DFT results

formula, space group, case, method, result
KNbSe2, P63/mmc, -, r2SCAN meta-GGA, "lowest optical phonon frequency at Γ (imaginary shown as negative) 40.52 cm-1; lattice thermal conductivity (κ_xx + κ_yy + κ_zz)/3 at room temperature 7.469 W/(m K); lattice thermal conductivity perpendicular to the c axis at room temperature 8.894 W/(m K); κ_ph ∥ c at room temperature 4.619 W/(m K); isotopically pure lattice thermal conductivity κ_pure at room temperature, averaged over x, y and z 7.707 W/(m K)"
TiPd7, "I4/mmm, #139", +2.4% biaxial strain in the (100) plane, r2SCAN meta-GGA, lowest optical phonon frequency at Γ (imaginary shown as negative) 85.82 cm-1
CaYCu4, F-43m, -, DFT-LDA, lowest optical phonon frequency at Γ (imaginary shown as negative) 107.1 cm-1
Pb2HfTiO6, "Imm2, #44", at 8 GPa, HISS+SOC, lowest optical phonon frequency at Γ (imaginary shown as negative) 55.08 cm-1
Ag3TaSSe3, R3m, -2.25% biaxial strain in the (0001) plane, r2SCAN meta-GGA, lowest optical phonon frequency at Γ (imaginary shown as negative) 33.85 cm-1; ε_∞ (isotropic average) 4.976; static refractive index n(0) averaged over directions 2.231; double refraction (n_e − n_o) 0.073
TaMoW6, "Cmmm, #65", -, PET-OMat-S (machine-learned potential), lowest optical phonon frequency at Γ (imaginary shown as negative) 129.7 cm-1
K2RbPS4, "I-42m, #121", -, SOGGA, lowest optical phonon frequency at Γ (imaginary shown as negative) 34.79 cm-1; ε_∞ (isotropic average) 3.331; static refractive index n(0) averaged over directions 1.825; double refraction (n_e − n_o) -0.009
Sr2Ca2Sb2S, "I4/mmm, #139", -, PET-OMat-S (machine-learned potential), lowest optical phonon frequency at Γ (imaginary shown as negative) 44.53 cm-1
LiTiRhSi, "F-43m, #216", -, AM05, lowest optical phonon frequency at Γ (imaginary shown as negative) 250.3 cm-1
TiCoNiAl, "F-43m, #216", -, PET-OMat-S (machine-learned potential), lowest optical phonon frequency at Γ (imaginary shown as negative) 156.2 cm-1
coloradoite (HgTe), -, +1.2% biaxial strain in the (001) plane, SOGGA, lowest optical phonon frequency at Γ (imaginary shown as negative) 109.1 cm-1
half-Heusler TiPdGe, -, +0.75% biaxial strain in the (110) plane, r2SCAN meta-GGA, lowest optical phonon frequency at Γ (imaginary shown as negative) 200.5 cm-1